Simulation summary

With optB88-vdW, we obtain for the (110) facet of tetragonal Al2MnCu (P4/mmm) (film 6.0 angstroms in thickness) (remark: doubtful: it includes the strain energy of another functional's geometry) a surface energy per unit area of 1.7 J m⁻².
With PBEsol, we obtain for the (100) facet of tetragonal SnSi2Ge3 (I-4m2) (4.0 Å layer with hydrogen surface passivation) an E_vac − E_VBM of 4.7 eV.
With MS2, we obtain for a Se substitutional on I (SeI) in trigonal CaH12O6I2 (P321) (1 of 4 replaced) a total spin moment per cell of 1 μB and a largest single-site spin moment (m_max) of 0.488 μB.
Calculations on the (001) facet of eta-AuSn4 (Ccce) (film 9.8 angstroms in thickness) with PBE yield a work function of 4.4 eV.